Computed values

We ran hybrid DFT (HSE06) on In on C's site in 3C-SiC (F-43m) and found that its distance from the In atom to its nearest neighbour, Si (charge +4) is 2.39 Å, its displacement of the In atom from the lattice site (charge +4) is 0.16 Å, its distance from the In atom to its nearest neighbour, Si (charge +3) is 2.36 Å, its displacement of the In atom from the lattice site (charge +3) is 0.15 Å, its distance from the In atom to its nearest neighbour, Si (charge +2) is 2.35 Å and its displacement of the In atom from the lattice site (charge +2) is 0.02 Å.